We ran HSE06 hybrid DFT on a C atom occupying an O lattice site in HfO<sub>2</sub> (hafnium(IV) oxide) (space group Pca2<sub>1</sub>) (charge +3, spin 1/2, on the O site with 4 Hf at a mean 2.18 Å, about C1 symmetry, nucleus: O with 1 C at 1.39 Å and 3 Hf at 2.15 to 2.44 Å, 1.39 Å from the atom with the most spin) (remark: the electron may be partly the host's own) and found that its PAW-sphere p spin population of the atom is 0.062 electrons.